Simulation summary

Task: estimate the HSE06 result for the complex formed by the O self-interstitial and a Sn dopant on a Hf site in monoclinic HfO$_2$ (charge +1, spin 1/2, about C1 symmetry, nucleus: O with 1 Sn at 2.05 Å and 2 Hf at 2.07 to 2.15 Å, 3.3 Å from the atom with the most spin).
Answer: oxygen-17 hyperfine interaction tensor eigenvalue closest to zero -1.71 MHz, ¹⁷O principal hyperfine coupling constant (middle by magnitude) -1.90 MHz, oxygen-17 hyperfine interaction tensor eigenvalue farthest from zero -8.34 MHz and core-polarisation term of the isotropic ¹⁷O HFCC 1.62 MHz

Q: What does HSE06 give for an Ir dopant on a Zr site in baddeleyite (ZrO$_2$) (charge 0, spin 1/2, about C1 symmetry, nucleus: O with 1 Ir at 2.12 Å and 3 Zr at 2.18 to 2.41 Å, 2.12 Å from the atom with the most spin)?
A: The oxygen-17 hyperfine interaction tensor eigenvalue closest to zero is -0.75 MHz, the ¹⁷O principal hyperfine coupling constant (middle by magnitude) is 0.92 MHz, the oxygen-17 hyperfine interaction tensor eigenvalue farthest from zero is -12.4 MHz and the core-polarisation term of the isotropic ¹⁷O HFCC is 1.99 MHz.

Q: What does HSE06 give for an Y dopant on a Zr site in HfZrO$_4$ in Pc (polar orthorhombic phase, Hf and Zr in alternate (001) planes, charge 0, spin 1/2, about C1 symmetry, nucleus: O with 2 Hf at 2.08 to 2.12 Å and 1 Zr at 2.21 Å, 2.71 Å from the atom with the most spin) (remark: a lower, rearranged state exists)?
A: The oxygen-17 hyperfine interaction tensor eigenvalue closest to zero is 0.73 MHz, the ¹⁷O principal hyperfine coupling constant (middle by magnitude) is 0.99 MHz, the oxygen-17 hyperfine interaction tensor eigenvalue farthest from zero is -25.5 MHz and the core-polarisation term of the isotropic ¹⁷O HFCC is 7.38 MHz.